Compound & Space group & System & Method & Result \\
\hline
Ge5SnV3 & C2, monoclinic & - & DFT (r2SCAN) & DOS near EF (about ±0.2 eV) 0.594 states/eV per atom \\
C10H6Te2 & P-1, triclinic & - & r²SCAN+D4+SOC & computed direct gap Eg,dir 2.324 eV \\
Pd6AgAuZn4 & I4/mmm & - & DFT (r2SCAN) & lattice constant a 4.154 Å; c lattice constant 20.36 Å; mass per unit volume 11.39 g/cm3; mean nearest-neighbor separation 2.629 Å \\
BaO6SrZr2 & Pmm2, orthorhombic & - & DFT (r2SCAN) & volume 14.6 Å3/atom \\
ScAl6GaN8 & P3m1 & +3.6% uniaxial strain along [0001], other dimensions held & DFT (r2SCAN) & mean nearest-neighbor separation 1.933 Å; minimum first-shell coordination distance d_min of Sc 2.024 Å; longest Sc–neighbour distance in the first coordination sphere 2.216 Å \\
NiPtSi2 & Pmn21 & - & DFT (r2SCAN) & ΔHf -0.57 eV per atom \\
AsBi2K8Rb4Sb & Imm2, orthorhombic & at 2 GPa & PBE0 & computed direct gap Eg,dir 1.256 eV \\
GaN4ScY2 & Cmmm, orthorhombic & - & B1WC & computed band gap 1.63 eV \\